Simulation summary

- CaPtPdGa2 (I-4m2, #119), neutral missing calcium atom (v_{Ca}), relative to the pure elements, supercell of 25 atoms: LDA (remark: doubtful: it includes the strain energy of another functional's geometry) defect formation enthalpy ΔH_f 3.31 eV
- CuGaSn3O8 (Cm, #8), neutral missing tin atom (v_{Sn}) (site 1 of 2), relative to the pure elements, supercell of 26 atoms: GGA-PBEsol (remark: doubtful: a reported test of magnetic order or of stability may not show what is said of it) defect formation enthalpy ΔH_f 5.36 eV
- Sr3GeO5 (P-43m, #215), neutral missing strontium atom (v_{Sr}), relative to the pure elements, supercell of 36 atoms: GGA-PBEsol defect formation enthalpy ΔH_f 7.64 eV
- WIr2Rh (Amm2), neutral W vacancy (site 2 of 2), 32-atom cell, from the pure elements: r2SCAN+SOC (remark: doubtful: it includes the strain energy of another functional's geometry) defect formation enthalpy ΔH_f 2.47 eV
- La2AgAl7 (P4mm, #99), neutral missing lanthanum atom (v_{La}) (next to 16 Al), relative to the pure elements, supercell of 40 atoms: GGA-PBEsol defect formation enthalpy ΔH_f 3.74 eV
- Co3NiSi2 (Pmn21), neutral Co-on-Si antisite (next to 7 Co and 3 Ni), 24-atom cell, from the pure elements: PET-OMat-S (machine-learned potential) defect formation enthalpy ΔH_f 2.03 eV
- ordered LaNiSb0.5P0.5 (P-6m2, #187), neutral missing phosphorus atom (v_{P}), relative to the pure elements, supercell of 24 atoms: WC (remark: doubtful: it includes the strain energy of another functional's geometry) defect formation enthalpy ΔH_f 4.25 eV
- NbRh7 (Fm-3m, #225), neutral niobium-on-rhodium antisite defect (Nb_{Rh}) (next to 12 Rh), 32-atom supercell, Nb-rich conditions: r²SCAN defect formation enthalpy ΔH_f -2.33 eV